Calculated properties

crystal & space group & case & method & remark & result \\
\hline
(101) ZnCu$_2$SiS$_4$ surface & C2/m, monoclinic & - & r²SCAN+rVV10 & perhaps lowered by a distortion & surface energy γ 0.28 J/m^2 \\
Hf9W4Se & P63/mmc & neutral Se vacancy, Se-rich & r²SCAN & - & defect formation energy 3.50 eV \\